Calculated properties

At the r2SCAN+D3(BJ) level, trigonal TaSn2Pt2Se10 [#164] (+1.6% uniaxial deformation along [1-100]) shows an average volume per atom of 24 Å3/atom.
At the PBEsol level, Ba2ZrO2Se2 [I4/mmm] (on the lattice of Sr2ZrO2Se2) shows a compression modulus of 109 GPa.
At the r²SCAN level, orthorhombic Sc2TaPO8 [#65] (at 6 GPa) shows a hole effective mass (harmonic mean over directions) of 2.394 m_e.
At the B3LYP level, monoclinic Rb2AuCuTe2 [#12] shows a calculated direct band gap of 2.874 eV.
At the SevenNet-l3i5 (machine-learned potential) level, tetragonal Nb5W4Co [#123] shows a VRH shear modulus G of 47.19 GPa, a Young's modulus E in the Hill approximation of 132.5 GPa, an elastic constant C11 of 283.7 GPa, an elastic constant C12 of 203.7 GPa, an elastic constant C13 of 200.8 GPa and an elastic constant C33 of 285.3 GPa.
According to TM, tetragonal MnFeSe2 [#115] (+3% uniaxial deformation along [001]) has a density of states within about 0.2 eV of the Fermi energy of 0.490 states/eV per atom, a Fermi-surface average of vF of 3.432 10⁵ m/s, a spin polarization P close to the Fermi level of 38.15 % and a maximum atom-resolved spin moment of 2.163 μB.
According to MACE-MPA-0 (machine-learned potential), hexagonal Mn5Co [#189] (remark: without LO-TO splitting) has a highest Γ-point phonon frequency of 220 cm^-1.
According to r²SCAN, tetragonal Pt4CuZn3 [#139] (+3% (110) biaxial strain, out-of-plane dimension fixed) has a density of states within about 0.2 eV of the Fermi energy of 0.276 states/eV per atom and an average of the two in-plane principal stresses (tension taken as positive) of 11.33 GPa.
According to WC, SiO2 [C2] has an average electron effective mass of 1.37 m_e. Experiment gives SiO2 (amorphous) an electron mass of 0.5 m_e (film, tunnelling effective mass, thermally grown thin oxide, Fowler-Nordheim tunnelling).
According to LDA, tetragonal UCoGa5 [#123] (+1% (001) biaxial strain) has a density of states within about 0.2 eV of the Fermi energy of 0.610 states/eV per atom, a strain energy of 2.292 meV atom⁻¹ and an average of the two in-plane principal stresses (tension taken as positive) of 2.312 GPa.
At the evGW0@PBEsol level, Ge2SeTe [Pmn21] shows a calculated bandgap energy of 0.7 eV.
According to OFR2, monoclinic BiTeSe3 [#11] (at 6 GPa) has a density of states within about 0.2 eV of the Fermi energy of 0.183 states/eV per atom.